Computed values

Task: estimate the HISS result for Ni5Pt2Co2 (001) [C2/m, no. 12] (10.8 Å film).
Answer: calculated band gap 0.0 eV

Task: estimate the DFT (r2SCAN) result for anatase-type TaNO (110) (9.7 Å film).
Answer: surface energy 1.9 J/m²

Q: What does MACE-MPA-0 (machine-learned potential) give for a Na atom occupying a Ca lattice site in ZnCaBaSe3 [Cmcm, no. 63] (1 in 6)?
A: The substitution energy is 2.1 eV.

Q: What does DFT-PBEsol give for a Sb atom occupying a Ge lattice site (site 1 of 2) in Si3CGe2 [P3m1, no. 156] (1 in 8)?
A: The density of states within about 0.4 eV of the Fermi level is 0.181 states/eV per atom.

Q: What does DFT (LDA) give for W3VN4 [Pmm2, no. 25]?
A: The density of states within about 0.4 eV of the Fermi level is 0.511 states/eV per atom.

Task: estimate the DFT-PBEsol result for a neutral Zr-on-Ta antisite in Ir2TaZr [P4/mmm, no. 123] (32-atom cell, from the pure elements).
Answer: formation energy -0.1 eV

Q: What does rVV10 give for a Bi atom occupying a Te lattice site (site 2 of 2) in Ga2InTeSe2 [P3m1, no. 156] (1 in 8) (remark: doubtful: the moment doesn't fit the electron count, so bands are partly filled on this k-mesh)?
A: The net spin moment of the cell is 0.546 μB and the largest spin moment on one atom is 0.128 μB.

Q: What does hybrid DFT (HSE06) give for the (11-20) surface of BaZn2Al [R3m] (4.3 Å film)?
A: The work function is 3.1 eV.

Task: estimate the DFT (LDA) result for ZnCaPH (11-20) [R-3m, no. 166] (9.9 Å film).
Answer: electron affinity 2.9 eV

Q: What does hybrid DFT (HSE06) give for the (010) surface of CdHgZnSe3 [Cm] (8.4 Å film)?
A: The ionization potential is 6.1 eV.

Q: What does DFT-PBEsol give for a neutral O interstitial in Ti3HfO8 [C222, no. 21] (36-atom cell, from the pure elements)?
A: The formation energy is 1.0 eV.

Task: estimate the hybrid DFT (HSE06) result for Ge2Si [P2/m].
Answer: lattice constant a 6.841 Å, lattice constant b 3.956 Å, lattice constant c 9.681 Å, density 4.395 g/cm³, mean distance to the nearest neighbour 2.392 Å and β of the conventional cell 90.04 °

Q: What does BLYP give for an As atom occupying a S lattice site (next to 3 Sc and 3 Y) in Sc3YC2S2 [P3m1, no. 156] (12.5% As)?
A: The calculated gap between filled and empty levels is 0.000 eV.

Task: estimate the DFT-PBEsol result for CuAuPtTi (100) [I-4m2, no. 119] (9.7 Å film).
Answer: density of states within about 0.2 eV of the Fermi level 0.818 states/eV per atom

Q: What does DFT (r2SCAN) give for a Sr atom occupying a La lattice site in LaCs3I6 [P4_2/m, no. 84] (1 in 4)?
A: The substitution energy is 2.3 eV.

Task: estimate the optB88-vdW result for KTlS [Pnma, no. 62] (remark: doubtful: it relaxed to a cell whose proportions differ from the given one's by over 8%).
Answer: formation energy -1.0 eV per atom